Simulation summary

Ga2W5Nb [P-4m2, No. 115] by r²SCAN => enthalpy of formation -0.03 eV atom⁻¹
BiTe2 [C2/m] by HSE06+D3(BJ) => calculated bandgap energy 0.73 eV
Ga3AlP3As [Pmm2] by r²SCAN => length of lattice vector a 3.897 Å, b 3.898 Å, c lattice constant 11.01 Å
Mg3ZrAu2 [Pmc21], (110) surface, 4.0 Å film by HISS => calculated bandgap energy 0.00 eV
fcc copper, substitutional vanadium dopant, 3.7% V by r²SCAN => average DOS within approximately ±0.4 eV of the Fermi level 0.363 states/eV per atom, spin polarisation of the electronic states near the Fermi level 14.57 %, total spin moment m_s of the cell 2.844 μ_B, largest local magnetic moment (spin contribution) 2.125 μ_B
Y2Rh3PdGa4 [C222], Ti substituting for Y, 1 in 6 by GGA-PBEsol => substitution energy E_sub 2.32 eV
Ti5Ge2Sb [I4/mcm], neutral Ge-on-Ti antisite (11-fold site), 32-atom cell, from the pure elements by GGA-PBEsol (remark: doubtful: it relaxed to a cell whose proportions differ from the given one's by over 8%) => formation energy E_f 1.64 eV
In8CuAgNi2 (110) surface [P422, No. 89], 4.6 Å film by r2SCAN+rVV10 => calculated bandgap energy 0.00 eV
NaCl-type gadolinium phosphide (110) surface, 10.0 Å film by LDA (remark: doubtful: it includes the strain energy of another functional's geometry) => E_surf 1.73 J/m²
Sr5Pb3F [Fmmm], In substituting for Pb (9-fold site), 1 in 12 by r²SCAN => substitution energy E_sub 0.56 eV
Al2Cu5Si (100) surface [I4/mmm, No. 139], 9.4 Å film by optB86b-vdW (remark: doubtful: it includes the strain energy of another functional's geometry) => E_surf 1.48 J/m²
Ga6Au3Sr2 [P31m, No. 157], V_Ga^{0} (3-fold site), 33-atom cell by r²SCAN => average outward movement of the atoms coordinating the defect site 0.204 Å, maximum atomic displacement in the host lattice 0.422 Å
ordered Cd0.5Zn0.5O (010) surface [Cmc21, No. 36], 19.0 Å film by HSE => mean nearest-neighbour distance 2.015 Å, film thickness (nucleus to nucleus) 17.55 Å, minimum interatomic distance 1.930 Å
AgTaO3 [P4/mbm], (100) surface, 5.5 Å film by HSE => calculated direct band gap 4.111 eV
HgBa2S3 [Pnma, No. 62] by PBEsol+D3 => calculated largest E_g near the Fermi energy 1.359 eV, calculated energy separation between the highest filled and lowest empty states 1.359 eV
TiSn2Te3Se3 [P1, No. 1] by mBEEF (remark: doubtful: it includes the strain energy of another functional's geometry) => formation energy referenced to the P-31m phases of Sn2TiSe6 and Sn2TiTe6 3.654 meV/atom